formula  case  theory  remark  initial-state oxygen 1s core-electron binding energy minus its mean value in the film without defects [eV]  initial-state O 1s core-level binding energy shift relative to the same atom in the defect-free structure [eV]
amorphous InGaZnO4 (cooled at 270 K/ps)  O atom (bonded to 2 In and 2 Zn; 3.94 Å from the defect) at interstitial H (charge +1; as a hydroxyl; nearest metals Ga at 2.4 Å, Zn at 2.4 Å, Zn at 2.6 Å, Zn at 2.9 Å and Zn at 3.2 Å)  r2SCAN meta-GGA  not checked against measurements; a learned potential made the glass; without the cell's charged background, about 0.2 eV higher per unit of positive charge; with the core hole its sign may differ  -0.16  -0.14